DFT results

crystal  space group  case  theory  remark  result
5-layer-thick WS$_2$ film stacked AbA-CaC-AcA-CbC-BcB  -  stacking sequence read from the bottom up, capital letters denote anions  HSE06 on r2SCAN+rVV10 geometries  not checked against measurements  Γ-point valence band edge referenced to the upper vacuum level -5.558 eV; VBM weight on layer 1 from the bottom 5 %; VBM weight on layer 2 from the bottom 20 %; VBM weight on layer 3 from the bottom 34 %; VBM weight on layer 4 from the bottom 32 %; VBM weight on layer 5 from the bottom 8 %
amorphous SiO$_2$ surface bearing 4.1 OH groups per nm²  -  reaction O-[C4H12NSi]* + HfCp2Cl2 → O-Hf(C5H5)2Cl* + [C4H12NSi]Cl (HfCp2Cl2 = dichlorobis(cyclopentadienyl)hafnium) at a full inhibitor layer of bis(dimethylamino)dimethylsilane (bound by SiMe2(NMe2)2 + H* → SiC4H12N* + C2H7N; 2.1 per nm²), 10 Pa gas pressure, 1.45 nm² cell  transition-state theory on ωB97M-V//r2SCAN+rVV10  not checked against measurements; a higher saddle may lie on the way; one patch of a glass that a learned potential made; the slab has a lower form; with estimated vibrations  log10 of the net rate per site in s⁻¹ at 150 °C, ignoring competing reactions -28.0; log10 of the net rate per site in s⁻¹ at 250 °C, ignoring competing reactions -23.2; log10 of the net rate per site in s⁻¹ at 350 °C, ignoring competing reactions -20.0
silicon-doped ZrO$_2$ in the polar Pca2_1 phase, Si on 3.12% of cation sites  -  σ = 0, single SQS configuration, Zr$_{31}$SiO$_{64}$  DFT (PBEsol)  not checked against measurements  a-axis length 5.267 Å; b-axis length 5.036 Å; c 5.057 Å
aqueous conversion of [Ca(OH)(H2O)6]⁺ (capped trigonal prismatic, singlet) to [Ca(OH)(H2O)7]⁺ (dodecahedral, singlet)  -  stoichiometry completed with H₂O(l)  ωB97M-V/SMD//B3LYP-D4 with 12 explicit outer waters and a learned potential's vibrations  not checked against measurements; unsure by about 10 kJ/mol  standard Gibbs energy difference (products − reactants) at 25 °C 16.0 kJ mol⁻¹
strained Si(001)-2x1:Cl (−1.5% in-plane, negative for compression)  -  reaction H2(g) + Cl* → H* + HCl(g) (exchange with a surface group; the two bonds swap partners) at a surface Si atom, 2.29 nm² supercell  ωB97M-V//r2SCAN+rVV10  not checked against measurements  activation energy with respect to the adsorbed reactant 2.16 eV; energy of the transition state above the separated reactants 2.12 eV; reverse barrier from the adsorbed products 1.55 eV
Ru(0001)-p(2×2)-O (θ = 1/4, hcp sites)  -  surface Ru atom (bonded to 2 H, O and 9 Ru; 1.1 Å below the adsorbate-free surface's top heavy atom) beside reacted SiH3(NMe2) (split into C2H7NSi (on Ru) and 2 × H (on Ru)), surface concentration Γ = 0.99 nm⁻²  r2SCAN on r2SCAN+rVV10 geometries  other products may be lower  Ru Bader charge (ground state) 0.33 e; Bader charge on core-ionised Ru, counting the hole's positive charge 0.00 e
rhombohedral LAO  -  point defect Ge$_{Al}$, charge +1, atom: O with 1 Ge at 1.89 Å, 1 Al at 1.94 Å and 4 La at 2.55 to 2.90 Å, 1.9 Å from the defect  PBEsol ΔSCF on r2SCAN geometries  such values missed their lab check  O 1s core-level binding energy shift from the defect-free crystal 0.48 eV
wurtzite Ga0.75Sc0.25N with In on 8.33% of the cation sites  -  stress-free, one quasi-random Ga32Sc12In4N48 cell, lowest unconstrained path found for polarization reversal in 48 formula units  DFT-LDA  not checked against measurements  polarization switching barrier 89.8 meV per formula unit
an isolated pair of neutral Ti and Ru atoms  -  lowest electronic state found, head-on collision, by centre-of-mass energy  scalar-relativistic PBE0  not checked against measurements  distance of closest approach at 1000 eV 0.587 Å; distance of closest approach at 3000 eV 0.4042 Å
amorphous In-Zn oxide (In:Zn = 5:1)  -  O atom (bonded to 2 In and 1 Zn; to 3 In and 1 Zn without the defect; 3.99 Å from the defect) at an O vacancy holding one H (charge +1; as H on metal; the missing O was bonded to 4 In and 1 Zn; nearest metals Zn at 1.9 Å, In at 2.4 Å, In at 2.6 Å, In at 2.8 Å and In at 2.8 Å)  HSE06 on r2SCAN geometries  such values missed their lab check; a learned potential made the glass  C_Q (e²qQ/h) of ¹⁷O 4.38 MHz
organosilicate glass (SiCOH) with 25% of its bridges as Si-CH$_2$-Si (Si$_{32}$C$_{16}$O$_{48}$H$_{32}$ model)  -  one Ne atom, at the minimum-energy site of one simulation cell, centre 2.33 Å from the closest atom of the guest-free glass, closest contact Ne···H = 2.45 Å  rev-vdW-DF2 on r2SCAN+rVV10 geometries  not checked against measurements; the glass is a bond-switching model  gas insertion energy E$_{ins}$ (w.r.t. the free gas, negative for binding) -0.05 eV
a-InGaZnO (In:Ga:Zn = 5:1:6)  -  In atom (bonded to 6 O; to 5 O without the defect; 3.45 Å from the defect) at interstitial H (charge -1; as a hydroxyl; nearest metals Zn at 2.3 Å, Zn at 2.4 Å, In at 2.7 Å, In at 2.7 Å and In at 3.1 Å)  HSE06 on r2SCAN geometries  such values missed their lab check, which had only other elements; a learned potential made the glass; metals trap two of the electrons, and in HSE06 such forms are almost never as stable as charge +1; includes a lasting rearrangement of the glass  C_Q(¹¹⁵In) -349 MHz
GeMgNi  Pnma, orthorhombic  r2SCAN-relaxed structure, b < a < c  hybrid DFT (HSE06)  -  average Fermi velocity 7.71 ×10⁵ m/s
tetragonal hafnia  -  point defect Ru$_{Hf}$  DD-RSH-CAM  this charge state isn't settled  r$_{min}$(Ru–O), charge state q = -2 2.09 Å; Ru dopant offset from the lattice site at q = -2 0.19 Å; r$_{min}$(Ru–O), charge state q = -4 2.05 Å; Ru dopant offset from the lattice site at q = -4 1.29 Å
dissociation of adsorbed Al(CH$_3$)$_2$ClI into Al(CH$_3$)$_2$Cl* and I* on Al-terminated Al$_3$Ti(110)  -  -  harmonic transition-state theory on RPBE//rev-vdW-DF2  an adsorbate has partly split  300 °C reverse rate constant per site at unit coverages, log10(k/s⁻¹) 8.8
the gas-phase dissociation ScH2(OH)⁻ → ScH2 + OH⁻  -  -  ωB97M-V//ωB97X-D3(BJ)  not checked against measurements  E$_{diss}$ at 0 K 4.38 eV